BaTiO2S (P4/mmm), on the lattice of PbTiO2S by GW (G₀W₀@PBEsol) => theoretical energy band gap 1.7 eV
Sn4SSe5Te2 (P3m1), +2% biaxial strain in the (0001) plane by PBE+D3(BJ) => theoretical energy band gap 0.0 eV